Relaxed structures from a DFT study of the ligand transfer F* + SiHCl(CH3)2 → Cl* + SiHF(CH3)2, which hands Cl to a top Al atom (originally bonded to 3 O and 3 F) on fluorinated α-Al2O3(0001), with 15.3 F per nm²

They can include metastable forms and reference structures, such as a clean host or a free molecule. Learned potentials proposed many of the starting structures, and made any amorphous part.

A slab (Al42C2ClF42H7O42Si), relaxed in r2SCAN+rVV10 with the first 28 atoms held:
137
Lattice="12.5758 0 0 -6.2879 10.891 0 0 0 25" pbc="T T F"
F 10.91 0.639 6
F 1.387 1.123 6.001
F 3.873 1.349 6.001
F 6.419 2.195 6.001
F 9.472 2.679 6
F -0.618 2.905 6
F 1.928 3.751 6
F 4.981 4.235 6
F 7.466 4.461 6
F -2.563 5.307 6
F 0.489 5.791 6
F 2.975 6.017 6
F 5.521 6.863 6
F -4.002 7.347 6
F -1.516 7.573 6
F 1.03 8.419 6.001
F 4.082 8.903 6
F 6.568 9.129 6
F -3.462 9.975 6
F -0.409 10.459 6
F 2.077 10.684 6
Al 5.391 1.038 6.824
Al 0.899 2.593 6.824
Al 8.984 4.149 6.824
Al 4.492 5.705 6.824
Al 0.001 7.261 6.824
Al -4.491 8.817 6.824
Al 3.594 10.373 6.824
Al 2.695 0.519 7.153
Al 10.78 2.074 7.153
Al 6.289 3.631 7.153
Al 1.797 5.186 7.153
Al -2.694 6.742 7.152
Al 5.391 8.299 7.153
Al 0.899 9.854 7.152
O 4.28 0.076 8.066
O 6.779 0.556 8.066
O 9.605 0.924 8.066
O -0.212 1.632 8.066
O 2.287 2.112 8.066
O 5.114 2.48 8.066
O 7.873 3.188 8.066
O 10.371 3.668 8.066
O 0.622 4.036 8.066
O 3.382 4.744 8.066
O 5.88 5.224 8.066
O 8.706 5.591 8.066
O -1.11 6.3 8.066
O 1.388 6.779 8.065
O 4.215 7.147 8.065
O 6.974 7.856 8.066
O -3.103 8.335 8.065
O -0.276 8.703 8.065
O 2.483 9.412 8.065
O 4.982 9.892 8.067
O -4.768 10.259 8.067
Al 0.001 0.001 8.886
Al 8.086 1.556 8.881
Al 3.594 3.111 8.881
Al -0.898 4.668 8.881
Al 7.187 6.224 8.881
Al 2.696 7.779 8.878
Al -1.796 9.335 8.881
Al 5.391 1.037 9.425
Al 0.899 2.593 9.425
Al 8.983 4.149 9.425
Al 4.492 5.704 9.425
Al 0 7.26 9.425
Al -4.491 8.818 9.426
Al 3.595 10.373 9.425
O 8.362 0.112 10.241
O 11.188 0.482 10.243
O 1.112 0.962 10.241
O 3.87 1.669 10.24
O 6.697 2.038 10.243
O 9.197 2.516 10.242
O -0.622 3.226 10.24
O 2.205 3.594 10.242
O 4.705 4.073 10.242
O 7.463 4.78 10.243
O -2.286 5.151 10.241
O 0.214 5.629 10.242
O 2.971 6.335 10.241
O 5.798 6.705 10.241
O 8.298 7.185 10.242
O -1.519 7.892 10.241
O 1.307 8.261 10.24
O 3.807 8.739 10.24
O 6.564 9.448 10.243
O -3.181 9.817 10.239
O -0.683 10.296 10.241
Al 2.697 0.519 11.161
Al 10.781 2.075 11.161
Al 6.288 3.631 11.163
Al 1.796 5.185 11.162
Al -2.694 6.743 11.162
Al 5.391 8.298 11.16
Al 0.898 9.853 11.159
Al 0.004 0.002 11.487
Al 8.084 1.556 11.475
Al 3.593 3.111 11.477
Al -0.899 4.667 11.476
Al 7.187 6.224 11.476
Al 2.695 7.777 11.471
Al -1.796 9.336 11.476
F 7.061 0.399 12.313
F 9.599 1.241 12.311
F -0.484 1.476 12.305
F 2.565 1.956 12.31
F 5.108 2.799 12.312
F 7.599 3.023 12.312
F -1.93 3.514 12.309
F 0.616 4.354 12.311
F 3.108 4.58 12.311
F 6.158 5.069 12.312
F 8.701 5.911 12.311
F -1.384 6.136 12.311
F 1.667 6.625 12.311
F 4.208 7.467 12.31
F 6.701 7.694 12.308
F -2.824 8.181 12.31
F -0.28 9.022 12.31
F 2.21 9.245 12.307
F 5.251 9.737 12.308
F -4.763 10.569 12.299
F -2.276 10.806 12.308
H 3.399 10.396 14.254
H 5.483 8.242 14.867
C 3.427 10.04 15.283
Cl -6.082 10.89 15.306
H 2.673 9.255 15.392
Si 5.111 9.396 15.718
H 3.152 10.869 15.938
C 5.258 8.951 17.515
H 4.57 8.138 17.759
H 6.27 8.624 17.759
H 5.013 9.805 18.148
